{"compound": "4H-SiC", "space_group": "P63mc", "system": "As on Si's site next to B on C's site, 4H polytype, charge +1, spin 1/2, on the quasi-cubic site of C and the quasi-cubic site of Si, about C1 symmetry, nucleus: Si with 4 C at 1.88 to 1.91 Å, 4.77 Å from the atom with the most spin", "method": "r2SCAN on HSE06 geometries", "remark": "probably depends on the cell's size", "spin density integrated over the atom's Voronoi cell [electrons]": 0.011}
{"compound": "m-ZrO₂", "system": "Mo-on-Zr substitution (Mo_{Zr}), charge 0, spin 1, about C1 symmetry, nucleus: Zr with 7 O at 2.05 to 2.28 Å, 3.43 Å from the atom with the most spin", "method": "HSE06", "spin density integrated over the atom's Voronoi cell [electrons]": 0.005, "l = 0 projected spin population in the atom's PAW sphere [electrons]": 0.002, "d-projected spin magnetization within the atom's PAW sphere [electrons]": 0.003}
{"compound": "ferroelectric orthorhombic HfO₂", "system": "In-on-Hf substitution (In_{Hf}), charge +1, spin 1, about C1 symmetry, nucleus: Hf with 7 O at 2.03 to 2.18 Å, 3.16 Å from the atom with the most spin", "method": "r2SCAN on HSE06 geometries", "remark": "a lower, rearranged state exists; the electron may be partly the host's own", "spin density integrated over the atom's Voronoi cell [electrons]": -0.021}
{"compound": "low quartz (SiO₂)", "system": "Ge-Na pair (Ge_{Si}–Naᵢ), charge 0, spin 1/2, about C1 symmetry, nucleus: Si with 4 O at 1.60 to 1.63 Å, 3.06 Å from the atom with the most spin", "method": "HSE06", "remark": "this charge is never the stable one", "spin density integrated over the atom's Voronoi cell [electrons]": 0.002, "l = 0 projected spin population in the atom's PAW sphere [electrons]": -0.001, "p-projected spin magnetization within the atom's PAW sphere [electrons]": -0.001, "d-projected spin magnetization within the atom's PAW sphere [electrons]": 0.001}
{"compound": "cubic Y₂O₃", "system": "F-H pair (F_{O}–Hᵢ), charge -1, spin 1/2, about C1 symmetry, nucleus: O with 4 Y at 2.22 to 2.30 Å, 4.05 Å from the atom with the most spin", "method": "r2SCAN on HSE06 geometries", "spin density integrated over the atom's Voronoi cell [electrons]": 0.063}
{"compound": "alpha-Ge", "system": "P-vacancy complex (P_{Ge}–V_{Ge}), at the measured lattice, charge 0, spin 1/2, about Cs symmetry, nucleus: Ge with 4 Ge at 2.44 to 2.48 Å, 2.48 Å from the atom with the most spin, mean of 2 alike", "method": "HSE06", "remark": "probably depends on the cell's size; sensitive to the k-mesh", "spin density integrated over the atom's Voronoi cell [electrons]": 0.046, "l = 0 projected spin population in the atom's PAW sphere [electrons]": 0.002, "p-projected spin magnetization within the atom's PAW sphere [electrons]": 0.019, "d-projected spin magnetization within the atom's PAW sphere [electrons]": 0.003}
{"compound": "β-Si₃N₄", "space_group": "P6₃/m, hexagonal", "system": "Ir interstitial (Irᵢ), charge -2, spin 1/2, about C3h symmetry, nucleus: Si with 4 N at 1.78 to 1.86 Å and 1 Ir at 2.45 Å, 2.45 Å from the atom with the most spin, mean of 3 alike", "method": "r2SCAN on HSE06 geometries", "remark": "this charge is never the stable one", "spin density integrated over the atom's Voronoi cell [electrons]": 0.039}
{"compound": "wurtzite GaN", "system": "Au-on-Ga substitution (Au_{Ga}), charge 0, spin 1, about Cs symmetry, nucleus: Ga with 4 N at 1.93 to 1.95 Å, 3.32 Å from the atom with the most spin, mean of 2 alike", "method": "HSE06", "remark": "the ground state is unsure", "spin density integrated over the atom's Voronoi cell [electrons]": -0.001, "l = 0 projected spin population in the atom's PAW sphere [electrons]": -0.003, "p-projected spin magnetization within the atom's PAW sphere [electrons]": -0.005, "d-projected spin magnetization within the atom's PAW sphere [electrons]": 0.006}
{"compound": "zircon-type HfSiO₄", "system": "Ni-on-Hf substitution (Ni_{Hf}), charge -2, spin 1, about C2v symmetry, nucleus: Si with 4 O at 1.61 to 1.63 Å, 2.71 Å from the atom with the most spin", "method": "DD-PBE0 on HSE06 geometries", "spin density integrated over the atom's Voronoi cell [electrons]": 0.001}
{"compound": "zinc-blende InP", "space_group": "F4̄3m, cubic", "system": "Si-H pair (Si_{In}–Hᵢ), charge +1, spin 1/2, about C3v symmetry, nucleus: In with 4 P at 2.54 to 2.55 Å, 2.55 Å from the atom with the most spin, mean of 3 alike", "method": "HSE06", "remark": "this charge is never the stable one", "spin density integrated over the atom's Voronoi cell [electrons]": 0.004, "l = 0 projected spin population in the atom's PAW sphere [electrons]": -0.002, "p-projected spin magnetization within the atom's PAW sphere [electrons]": -0.003, "d-projected spin magnetization within the atom's PAW sphere [electrons]": 0.004}
{"compound": "C", "space_group": "Fd3̄m, cubic", "system": "N-Si pair (N_{C}–Si_{C}), charge 0, spin 1/2, about Cs symmetry, nucleus: Si with 1 N at 1.65 Å and 3 C at 1.73 to 1.74 Å, part of the defect, 2.7 Å from the atom with the most spin", "method": "PBEsol on HSE06 geometries", "spin density integrated over the atom's Voronoi cell [electrons]": 0.006}
{"compound": "wurtzite AlN", "system": "Ge-Sc pair (Ge_{Al}–Sc_{Al}), charge 0, spin 1/2, about C1 symmetry, nucleus: Sc with 4 N at 2.05 to 2.10 Å, part of the defect, 2.86 Å from the atom with the most spin", "method": "HSE06", "remark": "this charge is never the stable one", "spin density integrated over the atom's Voronoi cell [electrons]": 0.203, "l = 0 projected spin population in the atom's PAW sphere [electrons]": 0.005, "p-projected spin magnetization within the atom's PAW sphere [electrons]": 0.020, "d-projected spin magnetization within the atom's PAW sphere [electrons]": 0.126}
{"compound": "bixbyite In₂O₃", "system": "Mg-Sn pair (Mg_{In}–Sn_{In}), charge +1, spin 1/2, on the In site with 6 O at a mean 2.18 Å and the In site with 6 O at a mean 2.19 Å, about C1 symmetry, nucleus: Sn with 6 O at 2.06 to 2.10 Å, part of the defect, 5.13 Å from the atom with the most spin", "method": "DD-PBE0 on HSE06 geometries", "spin density integrated over the atom's Voronoi cell [electrons]": 0.000}
{"compound": "ZrHfO₄", "space_group": "Pc, monoclinic", "system": "Al-Ti pair (Al_{Hf}–Ti_{Hf}), polar orthorhombic phase, Hf and Zr in alternate (001) planes, charge 0, spin 1/2, about C1 symmetry, nucleus: Ti with 7 O at 1.84 to 2.71 Å, part of the defect, 2.71 Å from the atom with the most spin", "method": "DD-PBE0 on HSE06 geometries", "remark": "a lower, rearranged state exists", "spin density integrated over the atom's Voronoi cell [electrons]": -0.005}
{"compound": "zinc-blende GaAs", "system": "Ag-on-Ga substitution (Ag_{Ga}), charge -1, spin 1/2, about C1 symmetry, nucleus: As with 4 Ga at 2.45 to 2.47 Å, 3.95 Å from the atom with the most spin", "method": "r2SCAN on HSE06 geometries", "remark": "sensitive to the k-mesh", "spin density integrated over the atom's Voronoi cell [electrons]": 0.037}
{"compound": "c-BN", "system": "Mg-Si pair (Mg_{B}–Si_{B}), charge +1, spin 1/2, about Cs symmetry, nucleus: Si with 4 N at 1.65 to 1.69 Å, part of the defect, 4.29 Å from the atom with the most spin", "method": "PBEsol on HSE06 geometries", "spin density integrated over the atom's Voronoi cell [electrons]": 0.001}
{"compound": "hexagonal La2O3", "space_group": "P-3m1", "system": "interstitial O next to interstitial O, charge -1, spin 1/2, about C1 symmetry, nucleus: La with 7 O at 2.32 to 2.78 Å, 4.81 Å from the atom with the most spin", "method": "r2SCAN on HSE06 geometries", "remark": "this charge is never the stable one", "spin density integrated over the atom's Voronoi cell [electrons]": 0.008}
{"compound": "diamond cubic Si", "space_group": "Fd-3m", "system": "S on Si's site next to interstitial H, charge 0, spin 1/2, about C3v symmetry, nucleus: Si with 1 S at 2.33 Å and 3 Si at 2.34 to 2.35 Å, with the most spin, mean of 3 alike", "method": "PBEsol on HSE06 geometries", "remark": "the cell is far too small for this state", "spin density integrated over the atom's Voronoi cell [electrons]": 0.067}
{"compound": "alpha-Al₂O₃", "space_group": "R3̄c, rhombohedral", "system": "Os-on-Al substitution (Os_{Al}), charge +3, spin 1, about C1 symmetry, nucleus: O with 1 Os at 1.83 Å and 3 Al at 1.93 to 2.17 Å, 1.83 Å from the atom with the most spin", "method": "r2SCAN on HSE06 geometries", "spin density integrated over the atom's Voronoi cell [electrons]": 0.106}
{"compound": "alpha-quartz GeO₂", "system": "Y-Y pair (Y_{Ge}–Y_{Ge}), charge -1, spin 1/2, about C1 symmetry, nucleus: Y with 6 O at 2.10 to 2.91 Å, part of the defect, 6.58 Å from the atom with the most spin", "method": "PBEsol on HSE06 geometries", "remark": "this charge is never the stable one", "spin density integrated over the atom's Voronoi cell [electrons]": 0.000}
{"compound": "zinc-blende SiGe", "system": "Zn-on-Si substitution (Zn_{Si}), an ordered alloy, charge 0, spin 1, about C3v symmetry, nucleus: Ge with 3 Si at 2.37 to 2.40 Å and 1 Zn at 2.46 Å, with the most spin, mean of 3 alike", "method": "DD-PBE0 on HSE06 geometries", "remark": "probably depends on the cell's size", "spin density integrated over the atom's Voronoi cell [electrons]": 0.129}
{"compound": "zinc-blende GaP", "system": "vacancy-H pair (V_{Ga}–Hᵢ), charge 0, spin 1, about C3v symmetry, nucleus: P with 4 Ga at 2.36 to 2.37 Å, 3.9 Å from the atom with the most spin, mean of 3 alike", "method": "PBEsol on HSE06 geometries", "spin density integrated over the atom's Voronoi cell [electrons]": 0.033}
{"compound": "beta-Ga2O3", "space_group": "C2/m", "system": "Al on Ga's site next to Ti on Ga's site, charge 0, spin 1/2, on the Ga site with 6 O at a mean 2.00 Å and the Ga site with 6 O at a mean 2.00 Å, about C1 symmetry, nucleus: O with 2 Ga at 1.82 to 1.93 Å and 1 Ti at 2.01 Å, 2.01 Å from the atom with the most spin", "method": "r2SCAN on HSE06 geometries", "spin density integrated over the atom's Voronoi cell [electrons]": 0.019}
{"compound": "B4 ZnO", "system": "Ir-on-Zn substitution (Ir_{Zn}), charge +2, spin 1/2, about Cs symmetry, nucleus: Ir with 5 O at 1.92 to 2.07 Å, part of the defect and with the most spin", "method": "r2SCAN on HSE06 geometries", "remark": "sensitive to the k-mesh", "spin density integrated over the atom's Voronoi cell [electrons]": 0.596}